- Fe6GaGe in P4/mmm: DFT (LDA) magnetization M 1.4 μ_B/atom
- ε-HFeO2 in Pmn21, (100) surface, 8.3 Å film: r2SCAN+rVV10 magnetization M 1.2 μ_B/atom
- Rh5CoAl4, (110) film, about 8 Å thick, with Ni for the outermost Al: DFT-HSE06 N(E) within ~0.2 eV of E_F 0.257 states/eV per atom, spin polarization ratio near the Fermi energy -42.58 %, largest on-site spin moment 2.500 Bohr magnetons
- Nb6WAl in Pm-3, Cd atom occupying an Al lattice site (Cd_Al), 1 in 4: DFT-r2SCAN a-axis lattice constant 5.207 Å, average nearest-neighbor distance at the 12-coordinate dopant site 2.965 Å, per-atom volume change ΔV/V_0 0.659 %
- Nb2Cu, (001)-oriented film, about 9 Å thick, with V for the outermost Nb: DFT-HSE06 magnetization M 0.8 μ_B/atom
- 6H-PbI2 in P3m1: PBE0@PBE computed minimum vertical band gap 3.629 eV [measured: PbI2 (P-3m1): band gap = 2.3 eV]
- 4Ha-NbSe2, Te atom occupying a Se lattice site (Te_Se) (site 1 of 4), 12.5% Te: GFN1-xTB (tight binding) N(E) within ~0.4 eV of E_F 1.153 states/eV per atom
- HfVS2Se2, neutral S monovacancy (v_S) (next to 1 Hf and 2 V) in a sheet, 36-atom cell: DFT-r2SCAN N(E) within ~0.4 eV of E_F 0.271 states/eV per atom, spin polarization ratio near the Fermi energy 88.18 %, net spin magnetization integrated over the cell 8 Bohr magnetons, largest on-site spin moment 1.544 Bohr magnetons